According to r2SCAN shifted to the HSE06 gap, rhombohedral CsAsF6 (cesium hexafluoroarsenate) in R-3 has a RI at 589 nm (polarization ⊥ c) of 1.43 and a refractive index nc at 589 nm of 1.44.